Computed values

We ran r2SCAN, from the optical spectrum on monoclinic W6O15N (Cm, monoclinic) and found that its plasma frequency of the Drude term is 3.58 eV.
We ran r2SCAN, from the optical spectrum on tetragonal Sr3La2Bi2Sc2O7 (I4/mmm, tetragonal) and found that its plasma frequency of the Drude term is 3.61 eV.
We ran r2SCAN, from the optical spectrum on NbMo2Al (Cmmm) and found that its plasma frequency of the Drude term is 1.44 eV.
When cubic Sr4Ta3VO12 (Im-3m, cubic) is calculated with r2SCAN, from the optical spectrum, the plasma frequency of the Drude term is 2.37 eV.
We ran r2SCAN, from the optical spectrum on hexagonal TaNbS4 (P-6m2, hexagonal) and found that its plasma frequency of the Drude term is 2.95 eV.
We ran r2SCAN+rVV10, from the optical spectrum on rhombohedral Li2Ca2N (R-3m, rhombohedral) and found that its plasma frequency of the Drude term is 3.81 eV.
We ran r2SCAN, from the optical spectrum on Cu9Al3Si (P-43m) and found that its plasma frequency of the Drude term is 3.94 eV.
We ran r2SCAN, from the optical spectrum on monoclinic Sc17Ti18N36 (C2/m, monoclinic) and found that its plasma frequency of the Drude term is 3.24 eV.
We ran r2SCAN, from the optical spectrum on Pd3CuZn5 (I4mm) and found that its plasma frequency of the Drude term is 7.10 eV.
When Pd16S7 (I-43m) is calculated with r2SCAN, from the optical spectrum, the plasma frequency of the Drude term is 1.89 eV.
We ran r2SCAN, from the optical spectrum on orthorhombic Ca2RhO4 (Cmce, orthorhombic) and found that its plasma frequency of the Drude term is 2.22 eV.
When tetragonal Cu4SiS5 (I-4, tetragonal) is calculated with r2SCAN, from the optical spectrum, the plasma frequency of the Drude term is 2.65 eV.
We ran r2SCAN, from the optical spectrum on HfNb3S8 (P2/m) and found that its plasma frequency of the Drude term is 2.66 eV.
When CaHfZrN3 (P3m1) is calculated with r2SCAN, from the optical spectrum, the plasma frequency of the Drude term is 3.80 eV.
We ran r2SCAN, from the optical spectrum on LiHf3N4 (I-43m) and found that its plasma frequency of the Drude term is 3.43 eV.
We ran PBEsol, from the optical spectrum on tetragonal CaLaAg2O4 (P4/mmm, tetragonal) (wavelength: 633, thickness: 10) and found that its plasma frequency of the Drude term is 3.91 eV.
We ran r2SCAN+rVV10, from the optical spectrum on AgCuMgAlSe4 (I-4) (wavelength: 1064, thickness: 10) and found that its plasma frequency of the Drude term is 1.84 eV.
We ran r2SCAN, from the optical spectrum on trigonal Mn2Cu4Ga9 (P-3m1, trigonal) and found that its plasma frequency of the Drude term is 4.66 eV.
When cubic Ca3NdO4 (Pm-3m, cubic) is calculated with r2SCAN, from the optical spectrum, the plasma frequency of the Drude term is 4.13 eV.
When rhombohedral Y3N2 (R-3m, rhombohedral) is calculated with r2SCAN+D4, from the optical spectrum, the plasma frequency of the Drude term is 2.74 eV.
When monoclinic Tm5S7 (C2/m, monoclinic) is calculated with r2SCAN+rVV10, from the optical spectrum, the plasma frequency of the Drude term is 2.30 eV.
We ran r2SCAN, from the optical spectrum on NiCu3Ga4Al4 (R-3m) and found that its plasma frequency of the Drude term is 7.66 eV.
We ran r2SCAN, from the optical spectrum on tetragonal MgCu2HgSn2 (P-4m2, tetragonal) and found that its plasma frequency of the Drude term is 6.63 eV.
We ran r2SCAN, from the optical spectrum on orthorhombic Rh2Ir (Immm, orthorhombic) and found that its plasma frequency of the Drude term is 8.52 eV.
When K2In2BiSb (P4/nmm) (wavelength: 1550, thickness: 10) is calculated with PBEsol, from the optical spectrum, the plasma frequency of the Drude term is 3.96 eV.
We ran r2SCAN, from the optical spectrum on monoclinic Sc4SbTeBr4 (P2/m, monoclinic) and found that its plasma frequency of the Drude term is 2.75 eV.
We ran r2SCAN, from the optical spectrum on triclinic Mo4O7F (P1, triclinic) (wavelength: 555, thickness: 200) and found that its plasma frequency of the Drude term is 1.59 eV.
We ran r2SCAN, from the optical spectrum on rhombohedral In3HfO6 (R-3, rhombohedral) and found that its plasma frequency of the Drude term is 2.26 eV.
When cubic Mg4Pd3Cu (Im-3m, cubic) is calculated with r2SCAN, from the optical spectrum, the plasma frequency of the Drude term is 6.61 eV.
We ran r2SCAN, from the optical spectrum on cubic Ca3InO4 (Pm-3m, cubic) and found that its plasma frequency of the Drude term is 3.24 eV.
We ran r2SCAN, from the optical spectrum on monoclinic Cs3Ge (C2, monoclinic) (wavelength: 555, thickness: 200) and found that its plasma frequency of the Drude term is 1.69 eV.
We ran r2SCAN, from the optical spectrum on La3ZnN2 (P63/mmc) (wavelength: 633, thickness: 10) and found that its plasma frequency of the Drude term is 2.69 eV.